Computed values

| Crystal | Symmetry | Functional | Result |
|---|---|---|---|
| Fe6BAs2 | P-62m | r2SCAN meta-GGA | shear modulus of elasticity 50 GPa; modulus of elasticity in tension 135 GPa |
| Mg7Mn8Sc4O21 | C2/m | HSE06 hybrid DFT | volume per atom 11 Å^3/atom |
| Lu2SeS2 | Fddd | r2SCAN+rVV10 | magnetization M 0.0 Bohr magnetons per atom |
| KMgP | P4/nmm | the study of doping limits (r2SCAN, against HSE06's band edges) | p-type doping limit relative to the valence band maximum -0.28 eV; n-type doping limit below the CBM 0.03 eV; max(n-type doping limit below CBM, p-type doping limit above VBM) 0.03 eV |